Calculated properties

formula; symmetry; method; result
BiUTiO6; P-31c; r2SCAN+U; net magnetization 0.092 T
Fe₃Pt₄Ag; P4/mmm; DFT-r2SCAN; "reflectance (λ = 450 nm) 59 %; reflectance (λ = 550 nm) 61 %; reflectance (λ = 633 nm) 59 %; reflectance (λ = 650 nm) 59 %"
Sc₂InIrO₈; Cmmm; DFT-r2SCAN; "abs. cross section per particle volume (small sphere in water, 400–700 nm) 29 μm²/μm³; abs. cross section per particle volume (small sphere in water, 700–1350 nm) 6.0 μm²/μm³"
Tl₂MgMnCl₆; P2₁/c; r2SCAN+U+rVV10; "computed smallest direct gap 4.64 eV; computed electronic band gap Eg with SOC included 4.14 eV"